compound, space group, case, theory, result
(101)-oriented Nb4VGa3 surface, "I4/mcm, no. 140", slab thickness = 11.1 Å, BEEF-vdW, calculated energy gap 0.0 eV
NiAu2Zn3, P4/mmm, "(101) surface, 8.6 Å film", DFT-PBEsol, work function 4.5 eV
Cd4MnSe4Te, I-4, "As substituting for Te, 1 in 4", r2SCAN+rVV10, net μ_spin per cell 19 μ_B; largest local magnetic moment (spin contribution) 4.395 μ_B
Ca3InO, Pm-3m, "Na substituting for Ca, 4.17% Na", DFT-PBEsol, mean density of states in a window of roughly ±0.4 eV centred on EF 0.550 states/eV per atom
wolframite-type scandium tantalate, "P2/c, no. 13", "Ir_Ta, 12.5% Ir doping", hybrid DFT (HSE06), unit-cell parameter a 4.789 Å; lattice constant b 5.675 Å; c-axis lattice parameter 5.114 Å; average distance from the impurity site to the 6 nearest atoms 1.963 Å; volume change per atom -0.350 %
(110)-oriented ScHfIr2 surface, "P4/mmm, no. 123", slab thickness = 6.6 Å, optB88-vdW, work function 4.5 eV
CaRh2GeP, "I4mm, no. 107", -, SevenNet-0 (machine-learned potential), ΔHf -0.9 eV atom⁻¹
Ca2Cu3O5, "Cmmm, no. 65", -, MACE-MPA-0 (machine-learned potential), Voigt–Reuss–Hill shear modulus 45.63 GPa; polycrystalline Young's modulus (Hill) 120.6 GPa; Voigt-Reuss-Hill Poisson ratio ν_VRH 0.321; longitudinal wave speed cL in a polycrystal 6.008 km/s; shear sound speed (polycrystalline) 3.083 km/s; θD^el 447.4 K